Simulation summary

Within HSE, Ce2PuO4Te (P4/mmm, #123) is found to have a calculated direct gap Eg^dir of 0.87 eV.